Within DFT-HSE06, chlorine incorporated on the fluorine sublattice (site 3 of 3) in triclinic Cs₃CuF₆ (space group P1̄, triclinic) (1 in 18) is found to have a theoretical widest gap in the density of states around EF of 3.873 eV, a theoretical gap between the highest occupied and lowest unoccupied levels of 3.209 eV, a total spin magnetic moment of the cell of 6 μB and a maximum spin magnetic moment on a single atom of 1.286 μB.

A neutral lanthanum monovacancy in tetragonal La₂CoPdC (space group P4/mmm, tetragonal) (30-atom cell, from the pure elements) was studied in DFT (LDA) (remark: doubtful: it includes the strain energy of another functional's geometry), where its E_f equals 3.28 eV.

Within DFT-r2SCAN, hafnium incorporated on the scandium sublattice in C15 ScIr₂ (space group Fd3̄m, cubic) (1 in 8) (remark: doubtful: the average over energy may be far from the value at the Fermi level itself, and can even change the other way) is found to have a DOS within ~0.4 eV of EF of 0.738 states/eV per atom.

Within r2SCAN+D3(BJ), triclinic NiPdF₁₀ (space group P1̄, triclinic) (remark: doubtful: it includes the strain energy of another functional's geometry) is found to have an E_form of -1.14 eV per atom.

Within DFT-PBEsol, tetragonal Ag₂AuVS₄ (space group I4̄2m, tetragonal) is found to have an a of 5.532 Å, a c-axis lattice parameter of 11.00 Å, a crystal density of 5.841 g/cm3, an average distance from each atom to its closest neighbor of 2.285 Å and a shortest interatomic contact of 2.172 Å.

Within MS0, Sr2Ca3Bi2O2 (space group P-4m2) is found to have an E_form of -1.82 eV per atom.

Within MGGAC, zinc incorporated on the gallium sublattice in trigonal GaAl₅As₂Sb₄ (space group P3m1, trigonal) (1 in 4) (remark: doubtful: the moment doesn't fit the electron count, so bands are partly filled on this k-mesh) is found to have a total spin magnetic moment of the cell of 0.710 μB and a maximum spin magnetic moment on a single atom of 0.056 μB.

Within r2SCAN+rVV10, ruthenium incorporated on the cobalt sublattice in tetragonal BaCoGa₆ (space group P4/mmm, tetragonal) (1 in 4) is found to have a ΔE_sub of -0.28 eV.

A sheet of ZrTe2 (space group P63mc) (3 layers) was studied in DFT (LDA) (remark: doubtful: the result may have an error that comes from the set-up or the analysis), where its work function Φ equals 5.17 eV.

Zinc incorporated on the palladium sublattice (next to 2 Ga, 2 In and 7 Pd) in orthorhombic Pd₈InGa₂ (space group Immm, orthorhombic) (1 in 24) was studied in DFT-PBEsol, where its DOS within ~0.4 eV of EF equals 0.375 states/eV per atom.

Within PET-MAD-S 1.6 (machine-learned potential), tin incorporated on the gallium sublattice (16-fold site) in monoclinic Y₇Ga₃N₂ (space group P2/m, monoclinic) (1 in 6) is found to have a ΔE_sub of -0.81 eV.

Within DFT-r2SCAN, the rhombohedral Sc₄Ag₂CuAl (112̄0) surface (space group R3̄m, rhombohedral) (7.1 Å film) is found to have a theoretical energy band gap of 0.00 eV.

Bromine incorporated on the selenium sublattice (site 4 of 4) in monoclinic MgCd₂SSe₂ (space group Cm, monoclinic) (1 in 12) was studied in r2SCAN+D4 (remark: doubtful: it includes the strain energy of another functional's geometry), where its ΔE_sub equals 1.07 eV.

monoclinic Li₃Cu₂O₄ (space group C2/m, monoclinic) was studied in PBEsol+DMFT, where its maximum dynamically screened moment of a d shell in the paramagnetic state equals 0.397 μB, its largest instantaneous d-shell moment m_inst equals 0.871 μB and its quasiparticle mass renormalisation equals 2.124.

monoclinic CoNi₄Al₅ (space group C2/m, monoclinic) was studied in r2SCAN+rVV10, where its volume per atom equals 11.6 Å^3/atom.

Within rVV10, an isolated sheet of monoclinic ZrNbSe₄ (space group P2/m, monoclinic) (2 layers) is found to have a work function Φ of 5.22 eV.

Within DFT-HSE06, tellurium incorporated on the bromine sublattice (site 2 of 2) in monoclinic Cs₄HClBr₂ (space group P2/m, monoclinic) (1 in 8) is found to have an a of 8.628 Å, a b lattice parameter of 5.039 Å, a c-axis lattice parameter of 8.771 Å, a mean distance between the dopant and its 6 nearest neighbours of 3.838 Å and a relative variation of the volume per atom of 1.156 %.

The (101) surface of TiMo2Ga2 (space group P4/mbm) (9.1 Å film) was studied in DFT-PBEsol (remark: doubtful: the cells may differ in a second way, such as a distortion that only some of them made, so their differences needn't come from the stated change), where its surface energy per unit area equals 2.43 J m-2.

Within mBEEF, cubic Ba₃Fe₂O₅Br₂ (space group I2₁3, cubic) (remark: not the ground state) is found to have a theoretical widest gap in the density of states around EF of 1.441 eV and a theoretical gap between the highest occupied and lowest unoccupied levels of 1.441 eV.

Bismuth incorporated on the selenium sublattice in monoclinic Cu₂HgGeS₂Se₂ (space group C2, monoclinic) (1 in 8) was studied in DFT (LDA) (remark: doubtful: it includes the strain energy of another functional's geometry), where its ΔE_sub equals 1.49 eV.

the tetragonal Ti₄FeRh (101) surface (space group P4/mmm, tetragonal) (8.6 Å film) was studied in DFT-HSE06, where its DOS within ~0.2 eV of EF equals 0.509 states/eV per atom.

Within BEEF-vdW, the (0001) surface of Pt2Cu (space group R-3m) (13.2 Å film) is found to have a DOS within ~0.2 eV of EF of 0.986 states/eV per atom.

Pt4NiAg (space group P4/mmm) was studied in DFT-r2SCAN, where its volume per atom equals 14.8 Å^3/atom.

Within DFT-PBEsol, the orthorhombic MnFe₄Ni (010) surface (space group Amm2, orthorhombic) (5.7 Å film) is found to have a net magnetization of 2.16 Bohr magnetons per atom.

Within HSE12s, the (010) surface of ZrTiNbN3 (space group C2/c) (14.0 Å film) is found to have a work function Φ of 2.80 eV.

Within DFT-r2SCAN, a neutral palladium monovacancy (site 2 of 3) in orthorhombic Nb₂RuPd₅ (space group Pbam, orthorhombic) (32-atom cell) is found to have an average outward movement of the atoms coordinating the defect site of -0.059 Å and a largest displacement magnitude among host-lattice atoms of 0.188 Å.

Within PBEsol+SOC, CrIr2 (space group P-62m) is found to have a theoretical energy band gap of 0.00 eV.

Within DFT-PBEsol, the tetragonal YPtAg₂ (100) surface (space group I4/mmm, tetragonal) (6.0 Å film) is found to have a surface energy per unit area of 1.61 J m-2.

Scandium incorporated on the iron sublattice in L12 Fe₃Ge (1 in 24) was studied in SOGGA (remark: doubtful: it includes the strain energy of another functional's geometry), where its ΔE_sub equals -0.01 eV.

Bi substituting for Pb in FrPbF3 (space group R3c) (1 in 6) was studied in PBEsol+SOC (remark: doubtful: the moment doesn't fit the electron count, so bands are partly filled on this k-mesh), where its total spin magnetic moment of the cell equals 0.527 μB, its maximum spin magnetic moment on a single atom equals 0.174 μB and its maximum on-site orbital magnetic moment (absolute value) equals 0.059 μB.

tetragonal YSc₂N₃ (space group P4/nmm, tetragonal) was studied in DFT-r2SCAN, where its hole eff. mass (directional harmonic avg.) equals 0.361 m_e.

The (001) surface of AgAl (space group Pmmn) (9.4 Å film) was studied in DFT-PBEsol, where its work function Φ equals 4.22 eV.